First-principles data

Formula; Space group; Case; experimental value; Theory; Heat of formation [eV/atom]
La2CuSbS5; Ima2; -; -; r2SCAN; -1.54
LaCu5Ga3; Cmcm; -; -; r2SCAN; -0.28
SbNH3Cl5; P1; -; -; optB86b-vdW; -0.66
Rb2HgSe; Fm-3m; -; -; r²SCAN+rVV10; -0.92
NbTcB; P-62m; -; -; r2SCAN; -0.62
PbPd2O4; I41/a; -; -; PBE; -0.67
RuVO2F6; P1; -; -; r²SCAN+U; -2.20
Gd4N2S3; C2/m; -; -; r2SCAN; -2.16
ReOs2B; P3m1; without spin polarization; -; r2SCAN; -0.15
RaCrSe3; Pnma; -; -; PBEsol; -1.05
Rb2IrTe2; Immm; -; -; r2SCAN; -0.67
KHS; R3m; -; KHS (R-3m): formation enthalpy -265.1 kJ/mol (298 K); PBE; -0.78
AgI3; R-3m; -; -; PBE; -0.10
BiThTe2; P-3m1; -; -; r²SCAN+rVV10; -0.98
MgCr5SeS7; R3m; -; -; r2SCAN; -1.08
Ni3Zn2Al; P4/mmm; -; -; PBE; -0.39
CuCr2S4; C2/m; -; -; PBE; -0.56
tetragonal LaOCl; -; -; formation enthalpy -1011 kJ/mol, or -3.493 eV/atom; r²SCAN+rVV10; -3.58
ZrNb3O6; R-3; -; -; r2SCAN; -2.88
RaBaTiTcO6; Cm; -; -; r²SCAN+rVV10; -2.93
Cu4B12S7; I212121; -; -; r²SCANh; -0.38
Na2LiNi3O8; R-3m; -; -; r²SCAN+U; -1.13
LiMnRhGa; F-43m; -; -; r2SCAN; -0.51
LiMnPdF6; P42nm; -; -; r2SCAN; -2.43